Simulation summary

Crystal	Symmetry	Functional	C_abs/V of a small sphere in water (400–700 nm) [μm²/μm³]	C_abs/V of a small sphere in water (700–1350 nm) [μm²/μm³]
Pd6Pt2Sn	C2/m	r²SCAN	17	3.6